Computed values

| compound | space group | method | modulus of elasticity in shear [GPa] | modulus of elasticity [GPa] |
|---|---|---|---|---|
| HfMgN<sub>2</sub> | No. 166 | DFT-r2SCAN | 144 | 347 |